CrCl6 (P-31m, trigonal), on the lattice of MoCl6 by r2SCAN+SOC -> calculated bandgap energy 0.00 eV
Cd4HgTe2Se3 (Cm, monoclinic), +3% biaxial strain in the (100) plane, other dimensions held by DFT-r2SCAN -> total energy per atom referenced to zero strain 16.37 meV atom⁻¹, mean in-plane stress σ∥ (positive = tensile) 2.757 GPa